wurtzite beryllium oxide, uniaxial [1-100] strain of +2.4%
functional: DFT (r2SCAN)
a-axis lattice constant: 2.740 angstrom
c-axis lattice parameter: 4.361 angstrom
theoretical density: 2.974 g cm⁻³
mean distance to the closest neighbouring atom: 1.651 angstrom
minimum first-shell coordination distance d_min of O: 1.651 angstrom
maximum first-shell bond length around oxygen: 1.669 angstrom
measured: unstrained BeO (P63mc): a = 2.698 Å, density = 3 g/cm³ (fiber)

antifluorite Li2Te (Fm-3m), -1% biaxial strain in the (001) plane
functional: r2SCAN+D3(BJ)
strain energy: 0.801 meV per atom
mean in-plane stress (negative in compression): -0.583 GPa

Mo2P3 (P-6m2), +2.25% biaxial strain in the (0001) plane, other dimensions held
functional: DFT (r2SCAN)
calculated E_g: 0.00 eV

Cu3AsS4 (P-43m), +3% biaxial strain in the (111) plane, other dimensions held
functional: DFT (r2SCAN)
mean distance to the closest neighbouring atom: 2.302 angstrom
minimum first-shell coordination distance d_min of S: 2.300 angstrom
maximum first-shell bond length around sulfur: 2.366 angstrom

Lu3Zr (Pm-3m, no. 221)
functional: DFT-PBEsol
remark: doubtful
mean magnitude of the group velocity on the Fermi surface: 2.730 10⁵ m/s

AlCa2N4 (I4/mmm, no. 139)
functional: DFT-PBEsol
enthalpy of formation: -0.09 eV atom⁻¹

RbNaMg2Sb2 (P4mm), on the lattice of RbNaMg2As2
functional: B1WC
calculated E_g: 1.64 eV

BaKSb (F-43m, no. 216)
functional: SCAN
calculated direct gap E_g,dir: 1.583 eV

CSi11 (Pmm2, no. 25)
functional: PET-OMAD-S (machine-learned potential)
Debye temperature from elastic wave velocities: 604.8 K

AlBi2Ga2Sb5 (R3m, no. 160)
functional: hybrid DFT (HSE06)
enthalpy of formation: 0.00 eV atom⁻¹

CdMgS2 (R3m, no. 160)
functional: AM05
relative energy E_rel (reference: P-4m2 structure): 0.96 meV per atom

Cl6CsInKLu (R3, no. 146)
functional: DFT (LDA)
m_e*: 0.90 m0